First-principles data

Compound & Symmetry & System & Theory & Remark & Result & expt. \\
\hline
Si & - & rhenium on a lattice site & DD-RSH-CAM & spin-orbit coupling matters here, and is left out; less sure for a partly filled d or f shell; a charge may not be stable & transition level above valence band (+1/0) 0.09 eV; transition level below conduction band (+1/0) 0.99 eV & Si (Fd-3m): defect level below the conduction band = 0.35 eV (single crystal, for Re, donor, DLTS) \\
adsorbate-free Ir(111) & - & Si atom (in C3H9Si; bonded to 3 C, and to Ir of the surface) of reacted SiHMe3 (split into C3H9Si (on Ir) and H (on Ir)), coverage 0.98 per nm² & RPBE ΔSCF on r2SCAN+rVV10 geometries & its lab check passed, but had no case like this; other products may be lower & core-level Si 2p3/2 binding energy (from the Fermi level, calibrated to one measured line) 99.05 eV & - \\
amorphous mixed oxide of indium, gallium and zinc in the atomic proportions 1:4:1 & - & O atom (bonded to 1 In and 2 Ga; 3.64 Å from the defect) at interstitial H (charge -1; as H on metal; nearest metals Zn at 1.6 Å, Ga at 1.8 Å, Ga at 2.7 Å, Ga at 3.4 Å and Ga at 3.4 Å) & r²SCAN & not checked against measurements; a learned potential made the glass; usually not the lowest form at this charge; without the cell's charged background, about 0.2 eV higher per unit of positive charge; with the core hole its sign may differ & initial-state O 1s binding-energy shift (relative to its element's mean in the defect-free film) -0.03 eV; initial-state O 1s binding-energy shift (relative to the same atom without the defect) -0.22 eV & - \\
amorphous Si3N4 with 4.3 NH2 and 4.3 NH per nm² & - & reaction [C4H10N]H* + Hf(NMe2)4 → [C4H10N]Hf(NMe2)3* + HNMe2 (Hf(NMe2)4 = tetrakis(dimethylamido)hafnium) at a full inhibitor layer of butylamine (bound by BuNH2 → C4H11N*; 1.7 per nm²), less one molecule per cell,, 1.16 nm² cell, gas at 10 Pa & transition-state theory on r2SCAN+rVV10 & not checked against measurements; its edge-sharing tetrahedra may be unusually reactive; one patch of a glass that a learned potential made; the slab has a lower form; with estimated vibrations & log10 of the prefactor of the reaction from the adsorbed state in s⁻¹ (250 °C) 13.1; log10 of the rate constant of the reaction from the adsorbed state in s⁻¹ (250 °C) 4.9 & - \\
gas-phase reaction Ga(NHMe)3 → GaH(NHMe)2 + HN=CH2 & - & - & transition-state theory on r2SCAN-D4//PBE0-D3(BJ) & not checked against measurements & log10 of the high-pressure rate constant in s⁻¹ (200 °C) -7.7; log10 of the high-pressure rate constant in s⁻¹ (300 °C) -4.1; log10 of the high-pressure rate constant in s⁻¹ (400 °C) -1.5 & - \\
isolated neutral Ar–As diatomic system & - & lowest electronic state found, relative to the separate atoms & scalar-relativistic ωB97M-V & not checked against measurements & interaction energy (0.2 Å apart) 11018.9 eV; interaction energy (0.25 Å apart) 6746.7 eV; interaction energy (0.3 Å apart) 4368.0 eV; interaction energy (0.35 Å apart) 2984.4 eV; interaction energy (0.4 Å apart) 2138.3 eV; interaction energy (0.45 Å apart) 1577.5 eV & - \\
step with initial state cyclo[C(CH$_{2}$CH$_{3}$)(O)CCCCH]* and final state CH$_{3}$CH$_{2}$C(C)(O)CHCC* on Ru (10$\bar{1}$5) & - & - & optB88-vdW//rev-vdW-DF2 & not checked against measurements & reaction energy (each species adsorbed separately) -1.02 eV & - \\
gaseous In(MeCp) & - & name: (methylcyclopentadienyl)indium & CCSD(T)//ωB97X-D3(BJ) & not checked against measurements & vertical ionization energy 8.15 eV & - \\
α-Al$_{2}$O$_{3}$ (0001) (hydroxylated, bridging OH: 15.3 nm⁻²) & - & S atom (bonded to O of the surface; accepting 2 H bonds from O) of adsorbed atomic S, coverage 0.73 per nm² & PBEsol ΔSCF on r2SCAN+rVV10 geometries & its lab check passed, but had no case like this; less sure, as electrons probably drifted into a level that the hole pulls down & core-level S 2p3/2 binding energy (from the vacuum level of the adsorbate-free surface, calibrated to one measured line) 166.27 eV & - \\
hexagonal La$_{2}$O$_{3}$ & P$\bar{3}$m1 & native oxygen interstitial, charge +1, spin 1/2, about Ci symmetry, nucleus: La with 7 O at 2.29 to 2.73 Å, 2.6 Å from the atom with the most spin, mean of 2 alike & HSE & this charge is never the stable one & net spin on the atom (in its Voronoi cell) 0.000 electrons; net p spin on the atom (in its PAW sphere) 0.001 electrons; net d spin on the atom (in its PAW sphere) -0.002 electrons & - \\
I in place of one N atom in the top plane of the N-terminated ε-TaN(10-11) surface & - & I relaxes off the site & r2SCAN+rVV10 on rescaled rev-vdW-DF2 geometries & the same calculation in rev-vdW-DF2 missed its lab check on pure metals; metastable, as the impurity lies lower away from the site & substitution energy (I taken from gaseous HI minus ½ H2, N returned to gaseous NH3 minus 3/2 H2) -0.44 eV; segregation energy (from the like site 4.8 Å deep, negative if this site is favored) -11.57 eV & - \\
the gas-phase dissociative ionization e⁻ + NbO2Cl → NbOCl⁺ + O + 2 e⁻ & - & - & r2SCAN-D4//ωB97X-D3(BJ) & not checked against measurements & thermochemical threshold energy at 0 K 14.72 eV & - \\